Simulation summary

Crystal  Theory  Remark  Result
substitutional In on the Ge site in a freestanding puckered GeS monolayer  HSE  not checked against measurements  formation energy when neutral (from solid In and diamond-structure Ge) 0.19 eV
substitutional Zn on the Sn site in a freestanding puckered SnSe monolayer  HSE  a lower bound, as the guest's own compounds aren't counted; not checked against measurements  neutral-state formation energy at Sn-rich chemical potentials, with hexagonal close-packed zinc as the Zn source -0.30 eV; neutral-state formation energy at Se-rich chemical potentials, with hexagonal close-packed zinc as the Zn source -1.09 eV
interstitial Se inside the layer in free-standing monolayer 2H-MoSe2  HSE  the same atoms are lower as another defect; not checked against measurements  neutral defect formation energy relative to bulk Se 5.54 eV; ΔE_f, neutral charge state, Mo-rich conditions 6.70 eV; ΔE_f, neutral charge state, Se-rich conditions 5.54 eV
in-plane C_Se + V_Se pair in a suspended 2H-WSe2 monolayer  r²SCAN+rVV10  not checked against measurements  formation energy when neutral (from graphite and solid Se) 6.03 eV
B-site Ta substitutional in a freestanding hexagonal BN sheet  rev-vdW-DF2  depends on the cell's size; a lower bound, as the guest's own compounds aren't counted; not checked against measurements  E_form of the neutral defect, B-rich, Ta reference: bcc bulk 6.52 eV; E_form of the neutral defect, N-rich, Ta reference: bcc bulk 3.97 eV
interstitial W inside the layer in free-standing monolayer 2H-WTe2  r²SCAN+rVV10  not checked against measurements  ΔH_f(q = 0) vs bcc W 2.43 eV
Sn-for-Mo substitution in a freestanding 2H-phase MoTe2 monolayer  r²SCAN+rVV10  a lower bound, as the guest's own compounds aren't counted; not checked against measurements  neutral defect formation energy under Mo-rich conditions, with μ_Sn referenced to α-Sn 3.09 eV; neutral defect formation energy under Te-rich conditions, with μ_Sn referenced to α-Sn 2.43 eV
Sn on S's site in free-standing monolayer SnS (puckered)  r²SCAN+rVV10  not checked against measurements  formation energy when neutral (from α-Sn and α-S) 2.76 eV; ΔE_f, neutral charge state, Sn-rich conditions 1.99 eV; ΔE_f, neutral charge state, S-rich conditions 3.53 eV